DFT results

Au3Ba2Ge (Pmm2, orthorhombic), neutral antisite Ge on the Au sublattice (GeAu) (next to 1 Au and 2 Ge), 24-atom cell by r2SCAN+D3(BJ) → density of states within about 0.4 eV of the Fermi level 0.474 states/eV per atom
AgAl3Ti2 (R-3m, rhombohedral), Si-for-Al substitution (SiAl), 1 in 12 by r2SCAN → density of states within about 0.4 eV of the Fermi level 0.547 states/eV per atom, spin polarisation near the Fermi level -31.72 %, largest spin moment on one atom 0.837 μB
Au3In2Sb (Cmcm, orthorhombic) by r2SCAN → density of states within about 0.4 eV of the Fermi level 0.348 states/eV per atom
NaBa3Ru2O9 (P-3m1) by HSE06 → density of states within about 0.4 eV of the Fermi level 0.420 states/eV per atom
ordered Hf0.5Zr0.5Se1.5Te0.5 (P-3m1, trigonal), P-for-Se substitution (PSe) (site 1 of 3), 1 in 18 by HISS → density of states within about 0.4 eV of the Fermi level 0.122 states/eV per atom
1T-NbS2 (P-3m1) by LDA → density of states within about 0.4 eV of the Fermi level 0.536 states/eV per atom
AlAuTa2 (Immm, orthorhombic), Li-for-Au substitution (LiAu), 1 in 9 by PBEsol → density of states within about 0.4 eV of the Fermi level 0.597 states/eV per atom
epsilon-tantalum mononitride (P-62m, hexagonal), H-for-N substitution (HN), 1 in 18 by PBEsol → density of states within about 0.4 eV of the Fermi level 0.179 states/eV per atom
Cr3N8W5 (P3m1, trigonal), C-for-N substitution (CN) (site 1 of 8), 4.17% C by r2SCAN+rVV10 → density of states within about 0.4 eV of the Fermi level 0.359 states/eV per atom, spin polarisation near the Fermi level 15.01 %, net spin moment of the cell 17.74 μB, largest spin moment on one atom 1.961 μB
Ag3Ga8Y3 (C2/m, monoclinic), Sc-for-Y substitution (ScY) (17-fold site), 1 in 6 by r2SCAN → density of states within about 0.4 eV of the Fermi level 0.281 states/eV per atom
Ba9Ga4 (I4/m, tetragonal) by PBEsol → density of states within about 0.4 eV of the Fermi level 1.103 states/eV per atom
Ge2O12Y5 (C2/m, monoclinic), F-for-O substitution (FO) (site 3 of 4), 1 in 24 by PBEsol → density of states within about 0.4 eV of the Fermi level 0.571 states/eV per atom
Au3In4 (I-43d, cubic), neutral antisite Au on the In sublattice (AuIn), 28-atom cell by r2SCAN (remark: doubtful) → density of states within about 0.4 eV of the Fermi level 0.281 states/eV per atom
BGa2Mg3Ru3 (P31m, trigonal), Mn-for-Mg substitution (MnMg), 1 in 9 by HISS → density of states within about 0.4 eV of the Fermi level 0.258 states/eV per atom, spin polarisation near the Fermi level 5.03 %, net spin moment of the cell 4.569 μB, largest spin moment on one atom 4.196 μB
Al3Hf2Ir (R-3m, rhombohedral) by PBEsol → density of states within about 0.4 eV of the Fermi level 0.661 states/eV per atom
Bi4S2Se (R-3m, rhombohedral), neutral antisite S on the Se sublattice (SSe), 28-atom cell by r2SCAN+D3(BJ) → density of states within about 0.4 eV of the Fermi level 0.176 states/eV per atom